{"formula": "ordered Hf₂.₅Ti₀.₅Sn", "sg": "I4/mmm", "xc": "DFT-LDA", "density of states within about 0.4 eV of the Fermi energy [states/eV per atom]": 1.129}